Calculated properties

## UGeO4 (I41/amd)
r2SCAN+U results
electron band mass: 7.10 m0

## Rb2KMn3Br9 (R-3m)
r2SCAN+U+rVV10 results
electron band mass: 1.40 m0

## Cs2LiIrF6 (Fm-3m)
r²SCAN results
electron band mass: 2.70 m0

## NpIn2LiCl6 (C2/m)
r2SCAN+rVV10 results
electron band mass: 2.00 m0